Compound  Space group  System  Theory  Remark  Result
gas-phase dissociation Mo(NtBu)H → MoH + NtBu  -  -  B2GP-PLYP-D3(BJ)//ωB97X-D3(BJ)  not checked against measurements  bond dissociation energy at 0 K 4.32 eV
gaseous FNO2  -  name: nitryl fluoride  ωB97M-V//ωB97X-D3(BJ)  -  F 2p share of the extra electron's orbital in the much stretched anion 56 %; O 2p share of the extra electron's orbital in the much stretched anion 20 %; N 2p share of the extra electron's orbital in the much stretched anion 13 %; N 2s share of the extra electron's orbital in the much stretched anion 8 %; root-mean-square radius of the extra electron's orbital in the much stretched anion 1.5 Å
wurtzite AlN with Ga on 12.5% of the cation sites and La on 12.5% of the cation sites  -  stress-free, one quasi-random Al36Ga6La6N48 cell  r²SCAN+rVV10  -  effective coordination number of Al 4.0; mean bond length of Al 1.909 Å; effective coordination number of La 3.9; mean bond length of La 2.313 Å; effective coordination number of Ga 3.9; mean bond length of Ga 1.975 Å
alpha-quartz SiO2  P3221  C on Si's site next to Sn on Si's site, charge +1, spin 1/2, about C1 symmetry, nucleus: Si with 4 O at 1.60 to 1.67 Å, 1.67 Å from the atom with the most spin  PBEsol on HSE06 geometries  -  net spin on the atom (in its Voronoi cell) -0.007 electrons
the reaction O3* → O2* + O* on Ru(0001) precovered with 1.9 (Cp) per nm²  -  1.59 nm² cell  harmonic transition-state theory on r²SCAN+rVV10//rev-vdW-DF2  the same calculation in rev-vdW-DF2 missed its lab check on clean surfaces' barriers; an adsorbed state may be short-lived; no saddle, as the path falls straight to the products; may be too fast, as any rise to the separated fragments isn't counted; a reactant or product has no intact minimum  log10 of the backward rate constant in s⁻¹ (300 °C, per site at unit coverages) -14.2
amorphous InGaZnO_x (In/Ga/Zn molar ratio 5/1/6)  -  Zn atom (bonded to 4 O; 3.88 Å from the defect) at an O vacancy holding two H (charge 0; as two H on metals; the missing O was bonded to 1 In, 1 Ga and 1 Zn; nearest metals Zn at 1.9 Å, Ga at 1.9 Å, In at 2.3 Å, Zn at 3.4 Å and Zn at 3.5 Å)  r2SCAN meta-GGA  such values missed their lab check; a learned potential made the glass  quadrupole coupling C_Q of ⁶⁷Zn 34.6 MHz; field-gradient asymmetry η 0.72
two-atom system of uncharged V and Cr in free space  -  lowest electronic state found, relative to the separated-atom limit  scalar-relativistic LDA  not checked against measurements  interaction energy (1.1 Å apart) 21.57 eV; interaction energy (1.2 Å apart) 8.487 eV; interaction energy (1.3 Å apart) 1.221 eV; interaction energy (1.4 Å apart) -2.360 eV; interaction energy (1.5 Å apart) -3.726 eV; interaction energy (1.6 Å apart) -4.026 eV
CH3NCH adsorbed on Si-terminated MnP-type RhSi(011) (axes b < a < c)  -  -  optB88-vdW//rev-vdW-DF2  the same calculation in rev-vdW-DF2 missed its lab check  formation energy (against CH4(g), NH3(g) and H2(g)) 1.84 eV
Si$_2$Cl$_6$/Ge(100)-(2×1)-Cl (one Cl bonded to each dimer atom)  -  adsorbed without dissociation, 0.78/nm²  rev-vdW-DF2//r²SCAN+rVV10  not checked against measurements  adsorption energy (negative if bound) -0.34 eV
F-decorated O vacancy near the interface of amorphous HfO$_2$ on amorphous InGaZn$_4$O$_7$  -  0.6 Å from interface 1 on the amorphous InGaZn$_4$O$_7$ side  HISS  one site in one model; shallow levels aren't counted  stable charge across the gap of amorphous InGaZn4O7 1 e
Si–C scission (cluster: Si(OH)$_3$-CH$_3$, model for: low-k OSG, etchant: aq. OH⁻)  -  3 additional explicit H₂O, etchant at 1 mol L⁻¹, associative reaction path  DLPNO-CCSD(T)/CBS//B3LYP-D4 plus ωB97M-V/SMD solvation  this method missed its lab check  Gibbs energy barrier at 25 °C (largest rise from the reactants or any minimum reached first) 124.9 kJ/mol; log10 of the Eyring rate per bond in s⁻¹ (25 °C, 1 mol/L of etchant) -9.1
interstitial oxygen in amorphous gallium zinc oxide (Ga:Zn = 1:5)  -  site of a peroxide dumbbell at defect charge 0, one O lying 1.94 Å from Ga and 2.05 and 2.23 Å from two Zn, its partner 1.97 and 2.14 Å from two Zn  r2SCAN meta-GGA  a learned potential made the glass; not checked against measurements, and a related check on crystals missed; the RPA puts such levels lower in energy; one site in one model  transition level below conduction band (0/-2) 0.94 eV
Au impurity at the Σ9 (114)[1$\bar{1}$0] symmetric tilt grain boundary in body-centered cubic Mo  -  Γ = 1/0.84 atoms/nm²  DFT (PBEsol)  only its sign in r2SCAN was checked against measurements  Rice-Wang change in the work of separation per solute atom (negative if embrittling) (solute left where the cleavage finds it) -0.90 eV
Ni(CH2CHCH2)Cp adsorbed on Si-terminated NiSi2(111)  -  -  detailed balance with unit sticking on optB88-vdW//rev-vdW-DF2  the same calculation in rev-vdW-DF2 missed its lab check on binding energies  log10 of the desorption rate constant in s⁻¹ (200 °C) -0.7; log10 of the desorption rate constant in s⁻¹ (300 °C) 2.6; log10 of the desorption rate constant in s⁻¹ (400 °C) 4.8
gas-phase dissociation FeCpH⁻ → FeH + Cp⁻  -  -  ωB97M-V//ωB97X-D3(BJ)  not checked against measurements; unsure, as CCSD(T) disagrees  dissociation energy at 0 K 2.60 eV
process MoH$_2$(g) + e⁻ → MoH(g) + H⁺(g) + 2e⁻  -  -  CCSD(T)//ωB97X-D3(BJ)  not checked against measurements  thermochemical threshold energy at 0 K 15.98 eV
ligand redistribution TiBr$_4$(g) + SiCl$_4$(g) → TiBr$_3$Cl(g) + SiBrCl$_3$(g)  -  -  ωB97M-V//ωB97X-D3(BJ)  -  Eckart tunneling factor at the highest transition state (100 °C) 1; Eckart tunneling factor at the highest transition state (200 °C) 1; Eckart tunneling factor at the highest transition state (300 °C) 1; Eckart tunneling factor at the highest transition state (400 °C) 1
wurtzite Al0.67Sc0.33N with Zn on 2.08% of the cation sites and Hf on 2.08% of the cation sites  -  stress-free, one quasi-random Al30Sc16HfZnN48 cell  HSE06 hybrid DFT  the same calculation in r2SCAN+rVV10 missed its lab check  electromechanical coupling kt² 22.5 %
gas-phase reaction Ge(iBu)4 → GeH(iBu)3 + Me2C=CH2  -  -  transition-state theory on ωB97M(2)//PBE0-D3(BJ)  not checked against measurements  log10 of the high-pressure rate constant in s⁻¹ (200 °C) -25.7; log10 of the high-pressure rate constant in s⁻¹ (300 °C) -18.7; log10 of the high-pressure rate constant in s⁻¹ (400 °C) -13.8
O-doped Σ13 (320)[001] symmetric tilt grain boundary in fcc Cu  -  Γ = 1/0.69 atoms/nm²  r2SCAN meta-GGA  only its sign was checked against measurements  Rice-Wang change in the work of separation per solute atom (negative if embrittling) (solute at its most stable site on either fracture surface) -1.02 eV; change in the work of separation per area (solute at its most stable site on either fracture surface) -0.24 J/m²
Ti2Ni-type Hf$_2$Rh  -  after r2SCAN structural relaxation  DFT (PBEsol)  -  mean Fermi velocity 2.12 ×10⁵ m/s
underdense amorphous InGaZnO$_4$ of density 5.24 g/cm³  -  Ga atom (bonded to 5 O; to 4 O without the defect; 3.75 Å from the defect) at interstitial H (charge -1; as a hydroxyl; nearest metals Zn at 2.6 Å, In at 2.7 Å, In at 2.7 Å, Ga at 3.0 Å and Ga at 3.3 Å)  HSE06 on r²SCAN geometries  such values missed their lab check; a learned potential made the glass; metals trap two of the electrons, and in HSE06 such forms are almost never as stable as charge +1; includes a lasting rearrangement of the glass  quadrupole coupling C_Q of ⁷¹Ga 16.5 MHz
the aqueous cleavage of the Si-Si bond of Si(SiH3)2(OH)-SiH3 (a cluster model of silicon) by water  -  1 further explicit water, in pure water, direct path with no adduct  ωB97M-V/SMD//B3LYP-D4  this method missed its lab check  gas-phase electronic part of the Gibbs energy barrier at 25 °C 124.4 kJ/mol; continuum solvation part of the Gibbs energy barrier at 25 °C -33.4 kJ/mol; zero-point part of the Gibbs energy barrier at 25 °C 0.4 kJ/mol; thermal enthalpy part of the Gibbs energy barrier at 25 °C -3.1 kJ/mol; entropic (-TΔS) part of the Gibbs energy barrier at 25 °C 42.1 kJ/mol
dissociation of adsorbed cyclo[CH(SiH$_3$)CHCHCHCH] into adsorbed Cp and SiH$_3$ on the Si-terminated TiSi(210) surface (lattice parameters b < c < a)  -  -  r²SCAN+rVV10//rev-vdW-DF2  not checked against measurements  reaction energy (each species adsorbed separately) -0.62 eV
ZrO2  Pca21  Ni on Zr's site  G₀W₀@r²SCAN + r²SCAN relaxation energies  less sure for a partly filled d or f shell; a charge may not be stable; the host's gap may be too narrow; not converged with the cell's size; not checked against measurements  transition level above valence band (+2/+1) 1.06 eV
W vacancy on Si/W-terminated W5Si3-type W5Si3(101)  -  bulk-truncated surface  DFT (PBEsol)  not checked against measurements; another, rearranged cut of this plane is lower; this ideal face wouldn't be stable in equilibrium  effective formation energy (against the bulk, stoichiometric crystal at 300 °C) 0.46 eV
pristine TiN (100) facet  -  surface Ti atom (bonded to 5 N, and to O and Mo of the adsorbate; 0.1 Å above the adsorbate-free surface's top heavy atom) beside the adsorbed product of the step MoO2Cl2 → MoO2Cl* + Cl*, coverage = 0.86/nm2  RPBE ΔSCF on r²SCAN+rVV10 geometries  its lab check passed, but had no case like this; the product may have lower forms  core-level Ti 2p3/2 binding-energy shift (relative to the substrate's own line) 0.06 eV
otherwise H-terminated Si(001)-(2×1) with rebonded SB steps  -  reaction Si2H6(g) → SiH3* + SiH3* (dissociative adsorption) at two neighbouring rebonded atoms at a step's foot (bare Ge and bare Ge), 4.73 nm² supercell  HSE06-D3(BJ)//r²SCAN+rVV10  r2SCAN+rVV10 missed its lab check on barriers  activation barrier (from the adsorbed state) 0.33 eV; transition-state energy (relative to the separated reactants) -0.32 eV; reverse barrier 2.27 eV; overall barrier (largest rise from any state to a later one) 0.33 eV
amorphous InGaZnO_x (In/Ga/Zn molar ratio 1/1/2)  -  O atom (neighbours Zn at 1.88 Å (which has 3 O), Zn at 2.09 Å (4 O), In at 2.13 Å (5 O), In at 2.26 Å (6 O); 2.23 Å from the defect) at an O vacancy (charge +2; the missing O was bonded to 1 Ga and 2 Zn; nearest metals Zn at 1.9 Å, Zn at 2.1 Å, Ga at 2.6 Å, Ga at 3.1 Å and Zn at 3.2 Å), 1 eV broadening, energies calibrated against the measured ZnO peak  r²SCAN with half a core hole  not checked against measurements; a learned potential made the glass  peak cross-section of the O K-edge absorption (1st of 2 peaks) 1.19 Mb; peak cross-section of the O K-edge absorption (2nd of 2 peaks) 0.96 Mb
wurtzite aluminum nitride  -  vacancy–Y defect pair (V$_{Al}$–Y$_{Al}$), spin state with total moment 1 μB for defect charge -2 and 0 μB for defect charge -3, metastable form of the defect at charge -2  HSE06 hybrid DFT  the carrier changes its orbital on the way; such barriers missed their lab check, and real ones can be far lower  classical capture barrier from the configuration-coordinate curves (electron capture at charge -2) 1.44 eV; Marcus capture barrier (electron capture at charge -2) 1.47 eV; Marcus capture barrier (hole capture at charge -3) 1.06 eV
interstitial C near the interface of SiO2 on 4H-SiC(1-100)  -  3.9 Å into the 4H-SiC from interface 1, bonded to 1 C + 2 Si at charge +2, bonded to 1 C + 3 Si at charge -2, Fermi level at the VBM of 4H-SiC, against graphite  HISS  one site in one model; not checked against measurements  formation energy (charge +2) 3.31 eV; formation energy (charge +1) 4.31 eV; formation energy (charge 0) 6.07 eV; formation energy (charge -1) 8.91 eV; formation energy (charge -2) 12.27 eV
a-Ga-Zn-O (cation ratio Ga:Zn = 5:1)  -  O atom (neighbours Ga at 1.83 Å (which has 4 O), Ga at 1.90 Å (3 O), Zn at 1.99 Å (4 O); 3.01 Å from the defect) at an O vacancy (charge 0; the missing O was bonded to 2 Ga and 1 Zn; nearest metals Ga at 1.6 Å, Ga at 1.8 Å, Zn at 2.5 Å, Ga at 3.0 Å and Ga at 3.3 Å)  r2SCAN meta-GGA  such values missed their lab check; a learned potential made the glass  quadrupole coupling C_Q of ¹⁷O 5.02 MHz; field-gradient asymmetry η 0.76